First-principles data

hybrid DFT (HSE06) run on HfCuSiP in P4/nmm finished: computed band gap = 0.00 eV